HSE06 predicts that CdAlSbS (space group R3m) has a calculated least direct gap of 1.03 eV.

r2SCANh gives Ba2HfO4 (barium hafnium oxide) (space group I4/mmm) a calculated least direct gap of 4.82 eV, a calculated band gap with spin-orbit coupling of 4.62 eV, a density of 7.37 g/cm³ and an energy above competing phases of -10 meV/atom.

r²SCAN predicts that InO (indium oxide) (space group I4/mmm) has a calculated least direct gap of 1.07 eV.

HSE06 predicts that olivine-type Mg2SnS4 has a calculated least direct gap of 3.24 eV and a calculated band gap with spin-orbit coupling of 3.22 eV. Experimentally, Mg2SnS4 (Pnma) has a band gap of 2.05 eV (orthorhombic, approximate).

HSE06 predicts that KNaTeO3 (space group P-3) has a calculated least direct gap of 5.05 eV, a calculated band gap with spin-orbit coupling of 4.76 eV, a density of 3.56 g/cm³ and an energy above competing phases of 38 meV/atom.

HSE06 predicts that YBi2O4I (space group P4/mmm) has a calculated least direct gap of 2.81 eV.

HSE06 gives Be5Te3Se2 (space group C2) a calculated least direct gap of 3.28 eV.

HSE06 gives Ag2MgSiS4 (space group I-42m) a calculated least direct gap of 2.76 eV.

HSE06 predicts that SrBi2O6 (strontium bismuth oxide) (space group P-31m) has a calculated least direct gap of 3.05 eV, a density of 6.97 g/cm³ and an energy above competing phases of 24 meV/atom.

HSE06 gives Na3SbO4 (space group P2/c) a calculated least direct gap of 4.21 eV.

HSE06 gives Zn2GaO2N (space group Cmc2_1) a calculated least direct gap of 2.36 eV, a density of 5.81 g/cm³ and an energy above competing phases of 5 meV/atom.

HSE06 gives Sr3Ga3Ge2TaO14 (space group P321) a calculated least direct gap of 5.45 eV, a calculated band gap with spin-orbit coupling of 5.37 eV, a density of 5.41 g/cm³ and an energy above competing phases of -12 meV/atom.